[B2GP-PLYP-D3(BJ)//ωB97X-D3(BJ)] gaseous AsMe2(OSiMe3), name: dimethyl(trimethylsiloxy)arsine (remark: not checked against measurements): ionisation energy (vertical) = 8.61 eV, adiabatic ionization energy = 7.92 eV
[ωB97M-V//ωB97X-D3(BJ)] gaseous Te(NEt2)(OH), name: (diethylamido)(hydroxo)tellurium (remark: not checked against measurements): ionisation energy (vertical) = 8.04 eV, adiabatic electron affinity Eea = 0.61 eV, vertical detachment energy of the anion = 2.18 eV
[r2SCAN-D4//ωB97X-D3(BJ)] gaseous PtCl2(cod), name: dichloro(1,5-cyclooctadiene)platinum (remark: not checked against measurements): ionisation energy (vertical) = 8.53 eV, adiabatic ionization energy = 8.62 eV, EA_v = 0.43 eV, adiabatic electron affinity Eea = 1.18 eV, vertical detachment energy of the anion = 1.85 eV
[PBE0-D3(BJ)//ωB97X-D3(BJ)] gaseous Mg(EtCp)F, name: (ethylcyclopentadienyl)fluoromagnesium (remark: not checked against measurements): ionisation energy (vertical) = 8.68 eV, adiabatic ionization energy = 8.31 eV, adiabatic electron affinity Eea = 0.26 eV, vertical detachment energy of the anion = 1.02 eV
[PBE0-D3(BJ)//ωB97X-D3(BJ)] gaseous W(vtms)(CO)4, name: tetracarbonyl(vinyltrimethylsilane)tungsten (remark: not checked against measurements): ionisation energy (vertical) = 7.51 eV, AIE (cation rearranges) = 7.28 eV, EA_v = 0.57 eV, EA (adiabatic, to the rearranged anion) = 1.71 eV, anion vertical detachment energy (after anion rearrangement) = 2.38 eV
[B2GP-PLYP-D3(BJ)//ωB97X-D3(BJ)] gaseous Y(NCO)3, name: tris(isocyanato)yttrium (remark: not checked against measurements): ionisation energy (vertical) = 10.45 eV, adiabatic ionization energy = 10.15 eV, EA_v = 1.49 eV, adiabatic electron affinity Eea = 1.68 eV, vertical detachment energy of the anion = 1.95 eV
[B2GP-PLYP-D3(BJ)//ωB97X-D3(BJ)] gaseous BCl2(hmds), name: (bis(trimethylsilyl)amino)dichloroborane: ionisation energy (vertical) = 9.39 eV
[B2GP-PLYP-D3(BJ)//ωB97X-D3(BJ)] gaseous Hf(NMe2)3(OAc), name: (acetato)tris(dimethylamido)hafnium (remark: not checked against measurements): ionisation energy (vertical) = 7.60 eV, adiabatic ionization energy = 6.78 eV
[CCSD(T)//ωB97X-D3(BJ)] gaseous Ga(SiMe3)Cl2, name: dichloro(trimethylsilyl)gallium (remark: not checked against measurements): ionisation energy (vertical) = 9.73 eV, adiabatic ionization energy = 8.90 eV, EA_v = 0.29 eV, adiabatic electron affinity Eea = 1.19 eV, vertical detachment energy of the anion = 2.24 eV
[B2GP-PLYP-D3(BJ)//ωB97X-D3(BJ)] gaseous NbCl4(OiPr), name: tetrachloro(isopropoxo)niobium (remark: not checked against measurements): ionisation energy (vertical) = 10.41 eV, EA_v = 1.57 eV, adiabatic electron affinity Eea = 2.58 eV, vertical detachment energy of the anion = 2.82 eV
[PBE0-D3(BJ)//ωB97X-D3(BJ)] gaseous RuH(hfac)(CO)2, name: dicarbonyl(hexafluoroacetylacetonato)hydridoruthenium (remark: not checked against measurements): ionisation energy (vertical) = 9.30 eV, adiabatic ionization energy = 9.02 eV, EA_v = 1.53 eV, adiabatic electron affinity Eea = 1.96 eV, vertical detachment energy of the anion = 2.37 eV
[r2SCAN-D4//ωB97X-D3(BJ)] gaseous MnCp(CO)2(N2), name: dicarbonyl(cyclopentadienyl)(dinitrogen)manganese (remark: not checked against measurements): ionisation energy (vertical) = 7.63 eV, vertical photodetachment energy of the anion (loosely associated fragments) = 1.84 eV